With vdW-DF-cx, we obtain for Zr2TiS6 (C2/m, No. 12) a formation energy per atom of -1.69 eV/atom. With HSE06 hybrid DFT, we obtain for the point defect Rb_{Ba} in BaSrBiSbO6 (R3, No. 146) (1-in-4 replacement) a calculated energy gap between occupied and unoccupied states of 0.000 eV. Calculations on an ultrathin sheet of ordered SnS1.5Se0.5 (Cm, No. 8) (N = 2 layers) with r2SCAN+D3(BJ) yield a cleavage energy of 0.30 J m-2. Calculations on a neutral La vacancy in La2Au3ZnGa4 (P-4m2) (30-atom cell, from the pure elements) with r2SCAN meta-GGA yield a ΔEf of 4.34 eV. With DFT (PBEsol), we obtain for the (100) facet of Zn4Ga5Al2 (C2/m, No. 12) (film thickness 10.4 Å) a mean distance to the closest neighbouring atom of 2.629 angstrom, a slab thickness between the outermost nuclei of 9.097 angstrom and a minimum distance between any two atoms of 2.526 angstrom. With DFT-LDA, we obtain for the (100) facet of ScIrGa (Pnma, No. 62) (film thickness 12.6 Å) (remark: doubtful: it includes the strain energy of another functional's geometry) an E_surf of 1.90 J m-2. Calculations on the (100) surface of Cs2NiCl5 (I4mm) (10.8 Å film) with HSE06 hybrid DFT yield a maximum spin magnetic moment on a single atom of 0.985 μ_B. With HSE06 hybrid DFT, we obtain for the (111) facet of Cs2PoI6 (Fm-3m, No. 225) (film thickness 13.5 Å) a calculated Eg^dir of 2.645 eV.